First-principles data

crystal & space group & case & method & remark & result \\
\hline
IrInO$_4$ & No. 14 & neutral $\mathrm{Li_{i}}$, 24-atom simulation cell, with respect to the elemental phases & DFT-PBEsol & - & formation energy -2.22 eV \\
RbZnAuTe$_2$ & No. 67 & - & B3PW91 & - & calculated band gap 2.56 eV \\
CaAuAl & P4/nmm & - & PET-OMAD-S (machine-learned potential) & - & bulk modulus 63 GPa \\
RbCuCl$_3$ & No. 139 & neutral $\mathrm{Va_{Cl}}$ (6-fold site), supercell size: 40 atoms & r2SCAN+D4 & - & net spin moment of the cell 1 μB; largest spin moment on one atom 0.406 μB \\
HfCu2 & P6/mmm & (11-20) surface, 6.3 Å film & vdW-DF3-opt2 & - & work function 4.53 eV \\
ZnSb$_2$ & No. 96 & - & DFT-HSE06 & - & calculated smallest direct gap 1.367 eV \\
ordered Mg$_{0.375}$Cd$_{0.125}$Zn$_{0.5}$S & No. 8 & $\mathrm{Sb_{Mg}}$ (site 2 of 3), 1 of 6 replaced & DFT-HSE06 & doubtful: the run may have ended in a false, metastable or unconverged electronic or spin state & calculated widest gap near the Fermi level 0.883 eV; calculated gap between filled and empty levels 0.000 eV; net spin moment of the cell 0.500 μB; largest spin moment on one atom 0.165 μB \\
Au$_8$Zn$_2$Sn(100) slab & No. 12 & 21.2 Å slab & vdW-DF-cx & - & density of states within about 0.2 eV of the Fermi level 0.270 states/eV per atom \\
Ba$_3$P$_2$S$_8$ & No. 164 & - & rSCAN & - & onset of strong absorption (10 per μm) 3.757 eV; reflectance at 589 nm 17.18 %; refractive index at 589 nm 2.416; extinction coefficient at 589 nm 0.000; refractive index at 193 nm 2.233; extinction coefficient at 193 nm 1.685 \\
BaAgInP$_2$(001) slab & No. 12 & 9.1 Å slab & MS-B86bl & - & ionization potential 2.75 eV \\
In$_6$P$_3$AsSb$_2$ & No. 6 & $\mathrm{N_{P}}$ (site 2 of 3), 1 of 6 replaced & SevenNet-0 (machine-learned potential) & - & substitution energy 1.69 eV \\
MgBeSnPbAs$_4$ & No. 82 & - & DFT-r2SCAN & - & volume 25.5 Å³/atom \\
ordered Rb$_{0.5}$K$_{0.5}$CdAs(11$\bar{2}$0) slab & No. 164 & 9.0 Å slab & DFT-PBEsol & - & surface energy 0.46 J/m2 \\
YAlCO(11$\bar{2}$0) slab & No. 186 & 5.1 Å slab & N12-SX & - & ionization potential 3.53 eV \\
Ta$_2$W$_3$Mo$_2$ & No. 166 & - & DFT-PBEsol & - & elastic constant C33 412.4 GPa; elastic constant C44 138.5 GPa; Poisson's ratio (Hill average) 0.305; longitudinal speed of sound in a polycrystal 5.223 km/s; transverse speed of sound in a polycrystal 2.764 km/s; elastic Debye temperature 364.9 K \\
NbWCrMn & F-43m & neutral Mn vacancy, 32-atom cell, from the pure elements & SOGGA & - & formation energy 2.53 eV \\
Mn$_2$Co$_4$SnPb & No. 123 & - & PET-OMat-S (machine-learned potential) & - & volume 13.8 Å³/atom \\
CaHgBr$_2$ & No. 166 & - & DFT-r2SCAN & - & volume 36.7 Å³/atom \\
Ti$_4$MoNi & No. 123 & - & DFT-HSE06 & - & density of states within about 0.2 eV of the Fermi level 1.004 states/eV per atom \\
VMo(110) slab & No. 221 & 6.4 Å slab & LDA (VWN) & - & density of states within about 0.2 eV of the Fermi level 1.305 states/eV per atom \\
MgCoNi$_2$N & No. 123 & - & DFT-PBEsol & - & density of states within about 0.4 eV of the Fermi level 0.664 states/eV per atom; spin polarisation near the Fermi level -17.66 %; largest spin moment on one atom 1.018 μB \\
TaRuB & No. 51 & - & DFT-PBEsol & - & density of states within about 0.4 eV of the Fermi level 0.507 states/eV per atom \\
MgCd$_2$S$_2$Te(11$\bar{2}$0) slab & No. 156 & 6.4 Å slab & DFT-PBEsol & - & calculated band gap 1.83 eV \\
Li$_4$SrAs$_2$(11$\bar{2}$0) slab & No. 166 & 10.9 Å slab & HISS & - & calculated band gap 1.81 eV \\
IrAl2O6 & P42/mnm & - & HISS & - & density of states within about 0.4 eV of the Fermi level 0.197 states/eV per atom \\
La$_2$Ir$_4$CuP$_3$ & No. 115 & $\mathrm{Lu_{La}}$, 1 of 6 replaced & r2SCAN+D3(BJ)-ATM & - & density of states within about 0.4 eV of the Fermi level 0.359 states/eV per atom \\
ordered Sn$_{0.6}$Ge$_{0.1}$Si$_{0.3}$ & No. 160 & neutral $\mathrm{Va_{Sn}}$ (site 1 of 6), supercell size: 30 atoms & mBEEF & doubtful: a label or description may not fit the structure that was computed & density of states within about 0.4 eV of the Fermi level 0.262 states/eV per atom \\
potassium hexafluorouranate(IV) (K2UF6) & P-62m & (10-10) facet, 22.7 Å thick & DFT-HSE06 & - & largest spin moment on one atom 1.966 μB \\
ZrPdSi & No. 62 & $\mathrm{Bi_{Zr}}$, 1 of 8 replaced & DFT-r2SCAN & - & calculated gap between filled and empty levels 0.000 eV \\
MnFe$_2$Co$_2$(001) slab & No. 69 & 9.9 Å slab & DFT-r2SCAN & - & magnetic moment 2.58 μB/atom \\
TiAgF$_6$ & No. 2 & neutral $\mathrm{O_{i}}$, supercell size: 32 atoms & WC & - & net spin moment of the cell 3.945 μB; largest spin moment on one atom 0.567 μB \\
In6TeS2Se3 & P3m1 & - & r2SCAN+D3(BJ) & - & lattice constant a 4.026 Å; lattice constant c 25.13 Å \\